At the BLYP level, a neutral B vacancy in BaGa2B2O7 (Cmcm) (24-atom cell, from the pure elements) (remark: doubtful: it includes the strain energy of another functional's geometry) shows a formation energy E<sub>f</sub> of 10.30 eV.

At the r²SCAN level, a neutral Ru-on-Rh antisite (site 2 of 2) in Ru2Rh3CoAl6 (I4/mmm) (24-atom cell, from the pure elements) shows a formation energy E<sub>f</sub> of 0.81 eV.

At the GGA-PBEsol level, a V<sub>Ag</sub><sup>0</sup> center (site 2 of 2) in Pd<sub>12</sub>Ag<sub>3</sub>Cu (P4/mmm) (32-atom cell, from the pure elements) shows a formation energy E<sub>f</sub> of 1.63 eV.

At the GGA-PBEsol level, a Sc<sub>Bi</sub><sup>0</sup> center in Ba<sub>4</sub>ScBi<sub>3</sub>O<sub>12</sub> (Im-3m) (40-atom cell, from the pure elements) shows a formation energy E<sub>f</sub> of -6.27 eV.

At the r²SCAN level, a V<sub>Mo</sub><sup>0</sup> center in Ta<sub>2</sub>W<sub>2</sub>MoN<sub>5</sub> (P-6m2) (40-atom cell, from the pure elements) shows a formation energy E<sub>f</sub> of -1.68 eV.

At the DFT-LDA level, a neutral H interstitial in BaMg4In8 (C2/m) (26-atom cell, from the pure elements) (remark: doubtful: it includes the strain energy of another functional's geometry) shows a formation energy E<sub>f</sub> of -0.05 eV.

According to optB88-vdW, a Ga<sub>i</sub><sup>0</sup> center in YPd<sub>5</sub>Ga (P4/mmm) (28-atom cell, from the pure elements) (remark: doubtful: it includes the strain energy of another functional's geometry) has a formation energy E<sub>f</sub> of -1.40 eV.

According to r²SCAN, a V<sub>W</sub><sup>0</sup> center in WMoGe<sub>4</sub> (Cmmm) (36-atom cell, from the pure elements) has a formation energy E<sub>f</sub> of 1.64 eV.

According to GGA-PBEsol, a V<sub>Sb</sub><sup>0</sup> center (site 3 of 3) in a sheet of BiSbSeTe<sub>2</sub> (30-atom cell, from the pure elements) (remark: doubtful: the cell, or its vacuum, may be too small for this result) has a formation energy E<sub>f</sub> of 1.89 eV.

According to PET-MAD-S 1.6 (machine-learned potential), a V<sub>Ge</sub><sup>0</sup> center (site 5 of 10) in SnGe<sub>5</sub> (P1) (36-atom cell, Ge-rich) has a formation energy E<sub>f</sub> of 2.04 eV.

At the DFT-LDA level, a V<sub>Ge</sub><sup>0</sup> center (site 2 of 5) in Ge<sub>13</sub>Si (R3) (42-atom cell, Si-rich) (remark: doubtful: it includes the strain energy of another functional's geometry) shows a formation energy E<sub>f</sub> of 2.92 eV.

According to r2SCAN+SOC, a neutral La-on-Au antisite (5-fold site) in LaAu2Ge2 (P4/nmm) (30-atom cell, from the pure elements) (remark: doubtful: it includes the strain energy of another functional's geometry) has a formation energy E<sub>f</sub> of 2.01 eV.

According to r²SCAN, a V<sub>C</sub><sup>0</sup> center in Ta<sub>2</sub>Nb<sub>4</sub>CN<sub>5</sub> (P-6m2) (48-atom cell, from the pure elements) has a formation energy E<sub>f</sub> of 2.25 eV.

At the HSE level, a neutral Sn-on-Ti antisite (next to 4 S and 2 Se) in a sheet of TiSnS3Se (36-atom cell, from the pure elements) shows a formation energy E<sub>f</sub> of 3.19 eV.

According to r²SCAN, a neutral O vacancy (4-fold site) in Ba2LuBiO6 (C2/m) (30-atom cell, from the pure elements) has a formation energy E<sub>f</sub> of 2.83 eV.

According to SevenNet-0 (machine-learned potential), a neutral N interstitial in TiMoSi (Pnma) (24-atom cell, from the pure elements) has a formation energy E<sub>f</sub> of -0.84 eV.

At the HSE level, a Nb<sub>Al</sub><sup>0</sup> center in Nb<sub>2</sub>V<sub>3</sub>Al (R-3m) (24-atom cell, from the pure elements) (remark: doubtful: it includes the strain energy of another functional's geometry) shows a formation energy E<sub>f</sub> of 0.99 eV.

At the r²SCAN level, a neutral Sc-on-Y antisite (site 3 of 3) in Y3Sc5N8 (P2/m) (32-atom cell, from the pure elements) shows a formation energy E<sub>f</sub> of -0.51 eV.

At the r²SCAN level, a S<sub>i</sub><sup>0</sup> center in FeIn<sub>2</sub>S<sub>4</sub> (I-42m) (35-atom cell, from the pure elements) shows a formation energy E<sub>f</sub> of 1.68 eV.

At the r²SCAN level, a V<sub>La</sub><sup>0</sup> center in La<sub>2</sub>Rh<sub>3</sub>Al (R-3m) (24-atom cell, from the pure elements) shows a formation energy E<sub>f</sub> of 2.02 eV.

According to SevenNet-0 (machine-learned potential), a Mn<sub>Cr</sub><sup>0</sup> center in CrMn<sub>2</sub>InN (Cmmm) (30-atom cell, from the pure elements) has a formation energy E<sub>f</sub> of 0.16 eV.

At the r2SCAN+SOC level, a neutral Ta vacancy (site 2 of 5) in Ta11Nb (C2/m) (36-atom cell, Ta-rich) (remark: doubtful: it includes the strain energy of another functional's geometry) shows a formation energy E<sub>f</sub> of 3.19 eV.

According to r2SCAN+D3(BJ)-ATM+SOC, a neutral Ti vacancy in Ti6PdSn (Pm-3) (32-atom cell, from the pure elements) (remark: doubtful: it includes the strain energy of another functional's geometry) has a formation energy E<sub>f</sub> of 2.53 eV.

At the GGA-PBEsol level, a B<sub>i</sub><sup>0</sup> center in Rh<sub>3</sub>PtTe<sub>8</sub> (C2/m) (36-atom cell, from the pure elements) shows a formation energy E<sub>f</sub> of 1.61 eV.

According to MS-PBEl, an Al<sub>Ni</sub><sup>0</sup> center in Ni<sub>2</sub>Cu<sub>3</sub>Al<sub>3</sub> (P-62m) (24-atom cell, from the pure elements) (remark: doubtful: it includes the strain energy of another functional's geometry) has a formation energy E<sub>f</sub> of 1.70 eV.

At the HSE level, a Si<sub>Ge</sub><sup>0</sup> center (site 3 of 4) in Ge<sub>5</sub>Si<sub>3</sub> (Amm2) (48-atom cell, Ge-rich) (remark: doubtful: it includes the strain energy of another functional's geometry) shows a formation energy E<sub>f</sub> of -0.05 eV.

According to BEEF-vdW, a Te<sub>As</sub><sup>0</sup> center in Sc<sub>3</sub>As<sub>2</sub>Te (I4/mmm) (30-atom cell, from the pure elements) (remark: doubtful: it includes the strain energy of another functional's geometry) has a formation energy E<sub>f</sub> of 0.35 eV.

At the rVV10 level, a V<sub>Te</sub><sup>0</sup> center (next to 1 Mo and 2 Ta) in TaMo<sub>3</sub>Se<sub>6</sub>Te<sub>2</sub> (Cm) (24-atom cell, from the pure elements) shows a formation energy E<sub>f</sub> of 1.83 eV.

At the vdW-DF3-opt2 level, a Ge<sub>i</sub><sup>0</sup> center in SnGe<sub>13</sub> (Imm2) (28-atom cell, Sn-rich) (remark: doubtful: it includes the strain energy of another functional's geometry) shows a formation energy E<sub>f</sub> of 3.28 eV.

According to DFT-LDA, a V<sub>Sc</sub><sup>0</sup> center (site 1 of 2) in Sc<sub>2</sub>Se<sub>3</sub> (C2/c) (30-atom cell, Se-rich) (remark: doubtful: it includes the strain energy of another functional's geometry) has a formation energy E<sub>f</sub> of 2.66 eV.

At the vdW-DF3-opt1 level, a V<sub>Ru</sub><sup>0</sup> center in RuAsO<sub>4</sub> (I4<sub>1</sub>md) (24-atom cell, from the pure elements) shows a formation energy E<sub>f</sub> of 3.67 eV.

At the HSE level, a V<sub>Zn</sub><sup>0</sup> center in Sc<sub>2</sub>HfZn<sub>6</sub> (P6/mmm) (27-atom cell, from the pure elements) (remark: doubtful: it includes the strain energy of another functional's geometry) shows a formation energy E<sub>f</sub> of 1.94 eV.